Calculations on CaS2 (Immm) with WC yield an enthalpy of formation of -1.4 eV/atom.
With DFT-PBEsol, we obtain for HgGaAlTe4 (I-4) an enthalpy of formation of -0.3 eV/atom.
Calculations on Al3P2As (I-4m2) with SCAN yield an enthalpy of formation of -0.7 eV/atom.
With TM, we obtain for LaYCu2O4 (P-3m1) an enthalpy of formation of -2.3 eV/atom.
With r2SCAN+rVV10, we obtain for ordered W0.75Mo0.25Se0.5Te1.5 (P3m1) an enthalpy of formation of -0.2 eV/atom.
Calculations on CaAgCu4 (F-43m) with DFT-PBEsol yield an enthalpy of formation of -0.1 eV/atom.
With BEEF-vdW, we obtain for AlLaAgIn (F-43m) an enthalpy of formation of -0.2 eV/atom.
Calculations on LaNi2Ga (R-3m) with PET-OMat-S (machine-learned potential) yield an enthalpy of formation of -0.5 eV/atom.
Calculations on MnPd2Pt (P4/mmm) with MACE-MPA-0 (machine-learned potential) yield an enthalpy of formation of -0.3 eV/atom.
Calculations on Ta4AuC2S (P-6m2) with DFT-HSE06 (remark: doubtful: it includes the strain energy of another functional's geometry) yield an enthalpy of formation of -0.7 eV/atom.
Calculations on SrYAgS2Se (Cmcm) with DFT-HSE06 yield an enthalpy of formation of -1.7 eV/atom.
Calculations on Zn3In2Te2 (R-3m) with DFT-PBEsol yield an enthalpy of formation of 0.0 eV/atom.